Calculated properties

| crystal | case | method | remark | result |
|---|---|---|---|---|
| gaseous Ru(cod)(CO)3 | name: tricarbonyl(1,5-cyclooctadiene)ruthenium | ωB97X-D3(BJ) | - | Ru Hirshfeld charge 0.27 e; Hirshfeld charge on the 1,5-cyclooctadiene ligand -0.08 e; lowest sum of C and O Hirshfeld charges within one carbonyl ligand -0.07 e; most positive Hirshfeld charge on a single CO ligand -0.02 e |
| gaseous Ru(CO)(NH3)⁺ | quartet, cation of: ammine(carbonyl)ruthenium | ωB97X-D3(BJ) | a ground state's spin is unsure | Ru Hirshfeld charge 0.62 e; Hirshfeld fragment charge of CO 0.07 e; sum of Hirshfeld atomic charges over the NH3 ligand 0.31 e; Hirshfeld spin density on Ru 2.96; unpaired spin population on the carbon monoxide ligand from Hirshfeld analysis 0.02; ammine ligand spin population (Hirshfeld) 0.03 |
| gaseous Ru(MeCp)(NH2)⁺ | doublet, cation of: amido(methylcyclopentadienyl)ruthenium | ωB97X-D3(BJ) | - | Ru Hirshfeld charge 0.60 e; MeCp Hirshfeld charge 0.39 e; Hirshfeld charge of the amido ligand 0.00 e; Hirshfeld spin density on Ru 0.80; Hirshfeld-partitioned spin population of the methylcyclopentadienide ligand 0.04; amido ligand spin population (Hirshfeld) 0.16 |
| gaseous RuBr2(CO)3⁺ | doublet, cation of: dibromotricarbonylruthenium | ωB97X-D3(BJ) | - | Ru Hirshfeld charge 0.42 e; partial charge per Br atom (Hirshfeld) 0.07 e; Hirshfeld partial charge on each coordinated CO 0.15 e; Hirshfeld spin density on Ru 0.01; per-atom Br Hirshfeld spin population 0.49; Hirshfeld spin population on each CO ligand 0.00 |
| gaseous RuI(CO)4⁻ | singlet, anion of: tetracarbonyliodoruthenium | ωB97X-D3(BJ) | - | Ru Hirshfeld charge 0.11 e; I Hirshfeld charge -0.44 e; lowest sum of C and O Hirshfeld charges within one carbonyl ligand -0.23 e; most positive Hirshfeld charge on a single CO ligand -0.11 e |
| gaseous Ru(EtCp)Et⁻ | doublet, anion of: ethyl(ethylcyclopentadienyl)ruthenium | ωB97X-D3(BJ) | - | Ru Hirshfeld charge 0.11 e; EtCp ligand charge (Hirshfeld) -0.70 e; total Hirshfeld charge of the C₂H₅ ligand -0.41 e; Hirshfeld spin density on Ru 0.79; Hirshfeld spin population on the ethylcyclopentadienyl ligand 0.12; Hirshfeld spin pop. on Et 0.09 |
| gaseous Ru(CO)3(PMe3)⁻ | doublet, anion of: tricarbonyl(trimethylphosphine)ruthenium | ωB97X-D3(BJ) | - | Ru Hirshfeld charge 0.01 e; Hirshfeld partial charge on each coordinated CO -0.35 e; Hirshfeld charge on the trimethylphosphine ligand 0.05 e; Hirshfeld spin density on Ru 0.51; Hirshfeld spin population on each CO ligand 0.14; Hirshfeld ρ_spin(PMe3) 0.07 |
| gaseous RuO⁺ | doublet, cation of: ruthenium monoxide | ωB97X-D3(BJ) | a ground state's spin is unsure | Ru Hirshfeld charge 1.07 e; O Hirshfeld charge -0.07 e; Hirshfeld spin density on Ru 0.69; Hirshfeld spin density on O 0.31 |
| gaseous RuF2(CO)⁺ | quartet, cation of: carbonyldifluororuthenium | ωB97X-D3(BJ) | - | Ru Hirshfeld charge 1.02 e; partial charge per F atom (Hirshfeld) -0.17 e; Hirshfeld fragment charge of CO 0.32 e; Hirshfeld spin density on Ru 2.42; per-atom F Hirshfeld spin population 0.27; unpaired spin population on the carbon monoxide ligand from Hirshfeld analysis 0.05 |
| gaseous Ru(chd)(CO) | name: carbonyl(1,3-cyclohexadiene)ruthenium | ωB97X-D3(BJ) | - | Ru Hirshfeld charge 0.31 e; Hirshfeld charge on the 1,3-cyclohexadiene ligand -0.16 e; Hirshfeld fragment charge of CO -0.15 e |
| gaseous RuO⁻ | quartet, anion of: ruthenium monoxide | ωB97X-D3(BJ) | - | Ru Hirshfeld charge -0.48 e; O Hirshfeld charge -0.52 e; Hirshfeld spin density on Ru 2.52; Hirshfeld spin density on O 0.48 |
| gaseous Ru(Me-amd)⁺ | triplet, cation of: (N,N'-dimethylacetamidinato)ruthenium | ωB97X-D3(BJ) | - | Ru Hirshfeld charge 0.68 e; Hirshfeld charge on the N,N'-dimethylacetamidinato ligand 0.32 e; Hirshfeld spin density on Ru 1.75; Hirshfeld spin population on the N,N'-dimethylacetamidinato ligand 0.25 |
| gaseous RuFCl⁺ | quartet, cation of: chlorofluororuthenium | ωB97X-D3(BJ) | - | Ru Hirshfeld charge 1.02 e; F Hirshfeld charge -0.12 e; Cl Hirshfeld charge 0.09 e; Hirshfeld spin density on Ru 2.52; Hirshfeld spin density on F 0.20; Hirshfeld spin density on Cl 0.28 |
| gaseous RuF(OH)⁻ | quartet, anion of: fluoro(hydroxo)ruthenium | ωB97X-D3(BJ) | - | Ru Hirshfeld charge -0.12 e; F Hirshfeld charge -0.46 e; Hirshfeld charge of the hydroxo ligand -0.42 e; Hirshfeld spin density on Ru 2.75; Hirshfeld spin density on F 0.12; unpaired spin population on the hydroxyl ligand from Hirshfeld analysis 0.14 |
| gaseous RuOBr2⁺ | doublet, cation of: dibromooxoruthenium | ωB97X-D3(BJ) | - | Ru Hirshfeld charge 0.70 e; O Hirshfeld charge -0.05 e; partial charge per Br atom (Hirshfeld) 0.17 e; Hirshfeld spin density on Ru 0.56; Hirshfeld spin density on O -0.12; per-atom Br Hirshfeld spin population 0.28 |
| gaseous Ru(CO)2(NH3)⁺ | doublet, cation of: amminedicarbonylruthenium | ωB97X-D3(BJ) | - | Ru Hirshfeld charge 0.53 e; lowest sum of C and O Hirshfeld charges within one carbonyl ligand 0.06 e; most positive Hirshfeld charge on a single CO ligand 0.08 e; sum of Hirshfeld atomic charges over the NH3 ligand 0.34 e; Hirshfeld spin density on Ru 0.98; minimum stockholder (Hirshfeld) spin population summed over C and O of one carbonyl ligand 0.00 |
| gaseous Ru(iPrCp)⁺ | singlet, cation of: (isopropylcyclopentadienyl)ruthenium | ωB97X-D3(BJ) | - | Ru Hirshfeld charge 0.59 e; Hirshfeld charge on the isopropylcyclopentadienyl ligand 0.40 e |
| gaseous Ru(PF3)2⁺ | doublet, cation of: bis(trifluorophosphine)ruthenium | ωB97X-D3(BJ) | - | Ru Hirshfeld charge 0.48 e; Hirshfeld charge on each trifluorophosphine ligand 0.26 e; Hirshfeld spin density on Ru 0.98; Hirshfeld spin population on each trifluorophosphine ligand 0.01 |
| gaseous Ru(allyl)2(CO)2 | name: bis(allyl)dicarbonylruthenium | ωB97X-D3(BJ) | - | Ru Hirshfeld charge 0.33 e; Hirshfeld charge on each allyl ligand -0.11 e; Hirshfeld partial charge on each coordinated CO -0.05 e |
| gaseous Ru(EtCp) | name: (ethylcyclopentadienyl)ruthenium | ωB97X-D3(BJ) | - | Ru Hirshfeld charge 0.23 e; EtCp ligand charge (Hirshfeld) -0.23 e; Hirshfeld spin density on Ru 0.87; Hirshfeld spin population on the ethylcyclopentadienyl ligand 0.13 |
| gaseous Ru(C2H4)(CO)3 | name: tricarbonyl(ethylene)ruthenium | ωB97X-D3(BJ) | - | Ru Hirshfeld charge 0.23 e; net Hirshfeld charge on the ethylene ligand -0.02 e; lowest sum of C and O Hirshfeld charges within one carbonyl ligand -0.08 e; most positive Hirshfeld charge on a single CO ligand -0.05 e |
| gaseous Ru(CO)4(N2)⁺ | doublet, cation of: tetracarbonyl(dinitrogen)ruthenium | ωB97X-D3(BJ) | - | Ru Hirshfeld charge 0.34 e; Hirshfeld partial charge on each coordinated CO 0.13 e; Hirshfeld charge on the dinitrogen ligand 0.14 e; Hirshfeld spin density on Ru 0.85; Hirshfeld spin population on each CO ligand 0.03; Hirshfeld spin population on the dinitrogen ligand 0.04 |
| gaseous RuH(CO)3⁺ | singlet, cation of: tricarbonylhydridoruthenium | ωB97X-D3(BJ) | - | Ru Hirshfeld charge 0.53 e; H Hirshfeld charge 0.00 e; lowest sum of C and O Hirshfeld charges within one carbonyl ligand 0.13 e; most positive Hirshfeld charge on a single CO ligand 0.17 e |
| gaseous RuMeCl2⁻ | triplet, anion of: dichloro(methyl)ruthenium | ωB97X-D3(BJ) | - | Ru Hirshfeld charge 0.17 e; q_Hirshfeld(CH₃) -0.27 e; min. signed Hirshfeld charge on one Cl atom -0.46 e; max. Hirshfeld charge on one Cl atom -0.45 e; Hirshfeld spin density on Ru 1.84; Hirshfeld-partitioned spin population of the methyl fragment 0.00 |